Formula; Space group; System; Functional; Remark; Result; measured
tetragonal MnFeAs; P4/nmm; -; r²SCAN; the magnetic order is undecided; magnetic moment 0.9 μ_B/atom; -
Co₄CaO₅; C2/m; -; r2SCAN+U; -; "maximum local magnetic moment 2.58 μB; μ_0M_s 0.00 T; min(E_non-FM) − EFM -43 meV per magnetic atom"; -
VCsSe₂; P1̄; -; r²SCAN; -; formation energy from the elements -1.2 eV atom⁻¹; -
CrK₂S₂; Immm; -; r²SCAN; -; formation energy from the elements -1.2 eV atom⁻¹; -
Pb₅Ti₃Ba; P6/mmm; treated as non-magnetic; r²SCAN; -; "mass density 9.25 g/cm^3; cohesive energy 3.60 eV atom⁻¹; total DOS at the Fermi energy 0.62 per eV per atom"; -
AgAsS2; C2/c; -; PBE; -; formation energy from the elements -0.1 eV atom⁻¹; -
Ga₃Cr₂; P4/m; -; r²SCAN; -; bulk modulus B0 83 GPa; -
YbBeSn; P63mc; -; r²SCAN; -; calculated Eg 0.0 eV; -
EuRh2As2; I4/mmm; -; r²SCAN; -; "rigidity modulus 29.5 GPa; modulus of elasticity 79 GPa"; -
CrB-type NiZr; -; (111) face, treated as non-magnetic; r²SCAN; -; γ_surf 1.8 J m-2; -
WReCl7; C2/m; -; r2SCAN+U+rVV10; -; "maximum local magnetic moment 1.88 μB; μ_0M_s 0.00 T"; -
InLu₂Li; Fm3̄m; -; r²SCAN; -; "rigidity modulus 34.1 GPa; modulus of elasticity 85 GPa"; -
InCdRb₃Cl₆; R3̄c; -; the Bethe-Salpeter equation (on r2SCAN's bands); -; "S1 exciton binding energy (BSE) 1.137 eV; first bright exciton energy above S1 49 meV; offset above S1 of the lowest singlet exciton that is not optically dark 49 meV; E(S1) − E(T1) 1220.4 meV"; -
Ca₂Ge₂ICl₅; P3̄m1; -; r2SCAN+rVV10; -; volume per atom 29 A^3/atom; -
BeNH₂Br; C222₁; -; r2SCAN+rVV10; -; formation energy from the elements -0.9 eV atom⁻¹; -
Zn₅Pd₄Rh; P4/m; treated as non-magnetic; r²SCAN; -; "rigidity modulus 61 GPa; modulus of elasticity 164 GPa"; -
CoKH₃; Pm3̄m; -; r²SCAN; -; formation energy from the elements 0.0 eV atom⁻¹; -
FeCuCsF₆; P2₁; -; r2SCAN+rVV10; -; formation energy from the elements -2.5 eV atom⁻¹; -
NaClO₂; C2/c; -; r²SCAN; -; formation energy from the elements -0.7 eV atom⁻¹; formation enthalpy = -303.7 kJ/mol (single crystal)
OsP₃; P1̄; -; r²SCAN; -; "mass density 7.63 g/cm^3; E_hull (compound itself excluded from the hull) -19 meV/atom; cohesive energy 5.11 eV atom⁻¹"; -
ThMn₃N₄; I4̄2m; -; r²SCAN; -; "maximum local magnetic moment 3.19 μB; μ_0M_s 0.38 T; absolute spin polarisation at the Fermi level 90 %; min(E_non-FM) − EFM -166.9 meV per magnetic atom"; -
Ni₃Ba₂; P3̄m1; -; PBE; -; formation energy from the elements -0.1 eV atom⁻¹; -
Cs2AgAsCl6; P4mm; -; r2SCAN+rVV10; -; magnetic moment 0.0 μ_B/atom; -
GaInMgTe₄; I4̄; -; r²SCAN; -; "mass density 5.00 g/cm^3; E_hull (compound itself excluded from the hull) 10 meV/atom; cohesive energy 2.90 eV atom⁻¹"; -